Zr4MnIr3 (I4/mmm)
functional: DFT-r2SCAN
formation energy from the elements: -0.68 eV/atom

Sr4Pt3Zn (Pmm2)
functional: DFT-r2SCAN
average net Bader charge per Sr atom: 1.33 e
average net Bader charge per Pt atom: -1.57 e
average net Bader charge per Zn atom: -0.60 e

WNiRh2 (Pmmn)
functional: DFT-r2SCAN
intraband plasma frequency: 3.49 eV
rms electron group velocity at EF: 2.95 ×10⁵ m/s
figure of merit ρ0λ: 13.6 ×10⁻¹⁶ Ω m²
min. plasma freq.: 2.86 eV
maximum Drude plasma frequency: 4.00 eV
electrical resistivity times electron mean free path (ρ·λ) for transport along the best axis: 10.9 ×10⁻¹⁶ Ω m²

Pd2PtAl2 (Cmc21)
functional: DFT-r2SCAN
average net Bader charge per Pd atom: -1.11 e
average net Bader charge per Pt atom: -1.75 e
average net Bader charge per Al atom: 1.99 e